HISS gives Sr2N2Cl in C2/c a cell volume per atom of 20 Å^3/atom.
r2SCAN gives Na2TeSOF4 in Cm a total (electronic + ionic) dielectric constant of 7.
PET-MAD-S 1.6 (machine-learned potential) predicts that In3GaAlP5 in R3m (using the In3GaAlAs5 cell parameters) (remark: without LO-TO splitting) has a highest Γ-point phonon frequency of 403 cm⁻¹.
HSE06 gives Be2Cd3Se5 in R3m (using the Be2Zn3Se5 cell parameters) (remark: without LO-TO splitting) a highest Γ-point phonon frequency of 636 cm⁻¹.
r2SCAN+D4+SOC gives Cd3Hg3Se5Te in P3m1 a cell volume per atom of 30 Å^3/atom.
PET-OMat-S (machine-learned potential) gives GaAl2N2P in Cm ((100) plane strained biaxially by +2.4%, remaining dimensions unchanged) a strain-induced change in total energy of 14.95 meV/atom and a mean biaxial stress (tension positive) of 6.853 GPa.
PET-OMat-S (machine-learned potential) gives magnesium boronitride (Mg3BN3) in P4/mmm a lowest optical phonon frequency at Γ (imaginary shown as negative) of 147.0 cm⁻¹, a lattice thermal conductivity at 300 K, averaged over x, y and z of 13.66 W m-1 K-1, a κ_L perpendicular to c at 300 K of 15.39 W m-1 K-1, a κ_L along the c axis at 300 K of 10.21 W m-1 K-1 and an orientation-averaged phonon thermal conductivity at 300 K for isotopically pure material of 14.08 W m-1 K-1.
PET-MAD-S 1.6 (machine-learned potential) predicts that Li4CuNCl2 in Immm has a cell volume per atom of 16 Å^3/atom.